Task: estimate the PBE+D3(BJ) result for Sc2Sb2SeTe5 [Cm].
Answer: density 6.467 g/cm³, mean distance to the nearest neighbour 2.870 Å, lattice constant a 14.56 Å, lattice constant b 3.982 Å, lattice constant c 9.305 Å and β of the conventional cell 91.14 °

Task: estimate the PBE result for TaNbN2 [P-3m1].
Answer: density 11.49 g/cm³, mean distance to the nearest neighbour 2.234 Å, lattice constant a 5.851 Å, lattice constant c 5.889 Å and mean distance from the Nb site to its 6 nearest neighbours 2.246 Å

Task: estimate the PBE result for Zr2HfSiO8 [Cmmm].
Answer: density 6.133 g/cm³, mean distance to the nearest neighbour 1.939 Å, lattice constant a 6.688 Å, lattice constant b 6.689 Å, lattice constant c 6.259 Å and mean distance from the Hf site to its 6 nearest neighbours 2.109 Å

Q: What does PBEsol give for La2CrMnS6 [Fm-3m]?
A: The density is 5.001 g/cm³, the mean distance to the nearest neighbour is 2.475 Å, the lattice constant a is 9.152 Å and the mean distance from the Cr site to its 6 nearest neighbours is 2.293 Å.